{"formula": "layered LiVO2", "xc": "r²SCAN+U", "D_calc [g/cc]": 4.17, "E_hull (compound itself excluded from the hull) [meV atom⁻¹]": -26, "observed": "density = 4.4 g/cm³"}
{"formula": "Co3Zn", "sg": "Pm-3m", "xc": "r2SCAN meta-GGA", "volume per atom [Å^3/atom]": 11.4}
{"formula": "Ca11La3Sm2O14", "sg": "#99", "case": "compare: mixture", "xc": "DFT-LDA", "remark": "4f moments left out", "largest atomic magnetic moment in the local density approximation [μ_B]": 0.00}
{"formula": "Mn3BN", "sg": "#63", "xc": "r2SCAN meta-GGA", "maximum on-site magnetic moment [μ_B]": 2.83, "volume magnetization μ0M [T]": 0.00, "absolute DOS spin polarization at EF [%]": 0.00, "ferromagnetic stabilization energy relative to the lowest competing magnetic order [meV per magnetic atom]": -21}
{"formula": "TiV2In", "sg": "#225", "xc": "r2SCAN meta-GGA", "volume per atom [Å^3/atom]": 17.0}
{"formula": "GaSe", "sg": "#14", "case": "(001) surface plane", "xc": "r²SCAN+rVV10", "specific surface energy [J/m2]": 0.50}
{"formula": "ScAl3C3", "sg": "#61", "xc": "r2SCAN meta-GGA", "calculated energy gap [eV]": 0.32}
{"formula": "HfMoO4", "sg": "#13", "xc": "r²SCAN+U", "calculated energy gap [eV]": 1.63}
{"formula": "Li6Ca14P6SI14", "sg": "#147", "xc": "r2SCAN meta-GGA", "D_calc [g/cc]": 3.59, "E_hull (compound itself excluded from the hull) [meV atom⁻¹]": 6, "cohesive energy (E_coh) [eV per atom]": 3.56}
{"formula": "LaGa3O6", "sg": "#146", "xc": "r2SCAN meta-GGA", "volume per atom [Å^3/atom]": 13.6}
{"formula": "Sr2CoPdO4", "sg": "#7", "xc": "r²SCAN+U", "maximum on-site magnetic moment [μ_B]": 2.46, "volume magnetization μ0M [T]": 0.00, "ferromagnetic stabilization energy relative to the lowest competing magnetic order [meV per magnetic atom]": -65}
{"formula": "CuIn3Sb2Te2", "sg": "P-4m2", "xc": "r²SCAN+rVV10", "volume per atom [Å^3/atom]": 32.2}